Crystal & Space group & Case & Method & Result \\
\hline
TiPdIn & P6$_3$/mmc & lattice parameters set to TiPdAl values & PBEsol & calculated E$_{gap}$ 0.00 eV \\
Zr$_4$AuGaN$_2$ & P-6m2 & - & r²SCAN & density of states within about 0.2 eV of the Fermi energy 0.414 states/eV per atom \\
Ag$_2$AlAsS$_4$ & P1 & - & HISS & harmonic average of the effective mass of holes over crystal directions 1.060 m_0; G$_{Hill}$ 12.96 GPa; isotropic Young's modulus in the Voigt–Reuss–Hill (VRH) scheme 33.83 GPa; Poisson's ratio ν$_H$ in the Hill approximation 0.305; longitudinal acoustic velocity (polycrystalline average) 3.317 km s⁻¹; speed of sound (shear waves, polycrystal) 1.757 km s⁻¹ \\
YSn & P2$_1$/m & - & r²SCAN & unit-cell parameter a 4.495 Å; b-axis length 4.293 Å; cell parameter along the c axis 6.136 Å; crystallographic density D$_x$ 6.257 g/cm^3; mean NN distance 3.065 Å; average distance d$_{avg}$ from Sn to the 9 nearest atoms 3.178 Å \\